DFT results

According to mTASK, a Sc₃Se₂S₂(001) slab (space group C2/m) (film thickness 19.1 Å) has a work function φ of 3.6 eV.
According to DFT-r2SCAN, a PtCsF₆(112̄0) slab (space group R3̄m) (film thickness 12.0 Å) has a work function φ of 8.2 eV.
At the DFT-PBEsol level, an AuPdSrAs₂(100) slab (space group P4/nmm) (film thickness 8.9 Å) shows a work function φ of 4.1 eV.
At the r²SCAN+D3(BJ) level, a SnAg₂Ba₂(010) slab (space group C2/c) (film thickness 9.4 Å) shows a work function φ of 2.7 eV.
According to DFT-PBEsol, the (010) surface of BaVS3 (space group Cmc21) (11.4 Å film) has a work function φ of 3.4 eV.
According to DFT-r2SCAN, the (10-10) surface of KSrBi (space group P63/mmc) (10.2 Å film) has a work function φ of 3.6 eV.
According to DFT-PBEsol, a Ni₂Pt₄CoFe(100) slab (space group I4/mmm) (film thickness 3.8 Å) has a work function φ of 5.4 eV.
According to HSE12s, the (10-10) surface of ZrV2 (space group P63/mmc) (4.5 Å film) has a work function φ of 3.4 eV.
According to DFT-r2SCAN, an orthorhombic CrEuO₃(100) slab (film thickness 8.1 Å) (remark: not the ground state) has a work function φ of 4.7 eV.
According to DFT-PBEsol, an InZn₃(001) slab (space group Cmcm) (film thickness 8.4 Å) has a work function φ of 4.4 eV.
According to DFT-PBEsol, an Ir₄Fe₅(110) slab (space group I4/mmm) (film thickness 11.0 Å) has a work function φ of 5.0 eV.
According to HSE03, a Ta₃Ge₂(100) slab (space group P4/mbm) (film thickness 10.2 Å) has a work function φ of 4.4 eV.
According to r²SCAN+SOC, a Pt₂NbMg(110) slab (space group P4/mmm) (film thickness 8.1 Å) has a work function φ of 4.5 eV.
According to rMS-RPBEl, the (11-20) surface of Mg4IrPtSi2 (space group P-6m2) (10.5 Å film) has a work function φ of 4.2 eV.
According to rev-vdW-DF2, an AlZn(110) slab (space group P4/mmm) (film thickness 9.9 Å) has a work function φ of 4.5 eV.
At the LDA+SOC level, a (0001) slab of Ag₃Au₂ (t_film ≈ 12 Å, surface ∥ parent {111}_cubic, outermost Ag → Li) (remark: doubtful) shows a work function φ of 3.6 eV.